Simulation summary

Crystal & Symmetry & Case & Theory & Remark & Result & measured \\
\hline
NaCaCoF6 & C2/c, no. 15 & - & r2SCAN & - & largest on-site spin moment 3.240 Bohr magnetons & - \\
Y3In2Al3N8 & Cm & -0.8% biaxial strain in the (001) plane & PBEsol & doubtful & electron effective mass m* 0.48 m₀ & - \\
Cd5S3Se2 & R3m & - & PBE+D3(BJ) & doubtful: it includes the strain energy of another functional's geometry & E_f -0.6 eV/atom & - \\
BaAl2HfO6 & I-42m, no. 121 & - & PBEsol & - & crystal density 7.235 g/cm3; average distance from each atom to its closest neighbor 2.016 Å; length of lattice vector a 5.310 Å; length of lattice vector c 7.581 Å & - \\
Ga2Al3Sb5 & Cm, no. 8 & -3% biaxial strain in the (001) plane & PET-OMat-S (machine-learned potential) & - & total energy per atom referenced to zero strain 15.72 meV/atom; mean biaxial stress (tension positive) -2.822 GPa & - \\
Zr2SiGe & Pmmm, no. 47 & - & PBE & - & crystal density 6.229 g/cm3; average distance from each atom to its closest neighbor 2.754 Å; length of lattice vector a 3.828 Å; unit-cell edge length b 3.960 Å; length of lattice vector c 4.980 Å; average of the 12 shortest interatomic distances from the Zr site 3.025 Å & - \\
La3AgSiS7 & P63 & - & PBE & - & length of lattice vector a 10.49 Å; length of lattice vector c 5.835 Å; crystal density 4.641 g/cm3; average distance from each atom to its closest neighbor 2.440 Å; shortest La–X distance (X in the first shell) 2.926 Å; longest La bond length in the first coordination shell 3.734 Å & a = 10.421 Å (hexagonal) \\
Ca2AgSn & Amm2, no. 38 & - & PBEsol & - & length of lattice vector a 4.844 Å; unit-cell edge length b 3.752 Å; length of lattice vector c 11.79 Å; crystal density 4.757 g/cm3; average distance from each atom to its closest neighbor 3.079 Å; shortest Sn–X distance (X in the first shell) 2.960 Å & - \\
Sc5VN6 & P-3m1, no. 164 & - & PBEsol & - & atomic volume 11 A^3/atom & - \\
Fe2MnPd3Ni2 & Pmmm, no. 47 & - & MACE-MPA-0 (machine-learned potential) & not the ground state & lowest zone-centre optic mode frequency (negative when imaginary) 108.5 1/cm & - \\
TiSn2S6 & P-3m1, no. 164 & at 3 GPa & HSE06 & - & theoretical direct band gap 1.205 eV & - \\
InGaAl2O6 & R3, no. 146 & +0.8% biaxial strain in the (0001) plane & PBE & - & atomic volume 10 A^3/atom & - \\